monoclinic hafnium oxide, Ca–N complex (Ca(Hf)–N(O)), charge +1, spin 1, on the O site with 3 Hf at a mean 2.08 Å, about C1 symmetry, nucleus: Hf with 7 O at 2.03 to 2.36 Å, 3.13 Å from the atom with the most spin; PBEsol on HSE06 geometries; Voronoi atomic spin population ρ 0.018 electrons
4H-silicon carbide, complex of a substitutional Cl impurity at the C site and a substitutional vanadium impurity at the Si site, 4H polytype, charge +1, spin 3/2, on the quasi-cubic site of C and the quasi-cubic site of Si, about Cs symmetry, nucleus: Si with 4 C at 1.88 to 1.90 Å, 5.62 Å from the atom with the most spin; PBEsol on HSE06 geometries; Voronoi atomic spin population ρ 0.019 electrons
diamond cubic Si (Fd-3m), Pt on Si's site next to interstitial Na, charge 0, spin 1/2, about C1 symmetry, nucleus: Si with 4 Si at 2.35 to 2.36 Å, 5.93 Å from the atom with the most spin; r²SCAN on HSE06 geometries (remark: the ground state is unsure); Voronoi atomic spin population ρ 0.029 electrons
zircon-type hafnium silicate, Al–Ti complex (Al(Si)–Ti(Hf)), charge 0, spin 1/2, about Cs symmetry, nucleus: Hf with 8 O at 2.10 to 2.41 Å, 2.41 Å from the atom with the most spin; DD-PBE0 on HSE06 geometries; Voronoi atomic spin population ρ -0.008 electrons
HfZrO4 (Pc), N on O's site next to Ta on Hf's site, polar orthorhombic phase, Hf and Zr in alternate (001) planes, charge +1, spin 1/2, on the O site with 2 Hf and 1 Zr at a mean 2.11 Å, about C1 symmetry, nucleus: Hf with 6 O at 2.03 to 2.24 Å and 1 N at 2.25 Å, 2.25 Å from the atom with the most spin; r²SCAN on HSE06 geometries (remark: this charge is never the stable one); Voronoi atomic spin population ρ -0.008 electrons
diamond-cubic Ge (Fd-3m), Bi on Ge's site next to a vacancy of Ge, at the measured lattice, charge -2, spin 1/2, about Cs symmetry, nucleus: Ge with 3 Ge at 2.44 to 2.45 Å and 1 Bi at 2.73 Å, 4.62 Å from the atom with the most spin, mean of 2 alike; DD-PBE0 on HSE06 geometries (remark: probably depends on the cell's size; sensitive to the k-mesh); Voronoi atomic spin population ρ 0.019 electrons
A-type lanthanum oxide, Y–Y complex (Y(La)–Y(La)), charge +1, spin 1/2, about Cs symmetry, nucleus: La with 7 O at 2.33 to 2.93 Å, 2.93 Å from the atom with the most spin; DFT-HSE06; Voronoi atomic spin population ρ -0.001 electrons; net p-electron spin within the atom's projector augmented-wave sphere 0.001 electrons; d-projected spin magnetization within the atom's PAW sphere -0.001 electrons
sapphire (alumina), Y–O complex (Y(Al)–Oᵢ), charge +1, spin 1/2, about C1 symmetry, nucleus: Y with 10 O at 2.02 to 3.05 Å, part of the defect, 2.45 Å from the atom with the most spin; DD-PBE0 on HSE06 geometries; Voronoi atomic spin population ρ -0.006 electrons
zinc-blende GaAs (F-43m), Ir on Ga's site, charge +1, spin 1/2, about C3v symmetry, nucleus: Ir with 4 As at 2.38 to 2.40 Å, part of the defect and with the most spin; r²SCAN on HSE06 geometries (remark: sensitive to the k-mesh); Voronoi atomic spin population ρ 0.414 electrons
zinc-blende gallium phosphide, N–vacancy complex (N(P)–V(Ga)), charge -2, spin 1/2, about C1 symmetry, nucleus: P with 3 Ga at 2.33 to 2.37 Å, 3.44 Å from the atom with the most spin; DD-PBE0 on HSE06 geometries; Voronoi atomic spin population ρ 0.259 electrons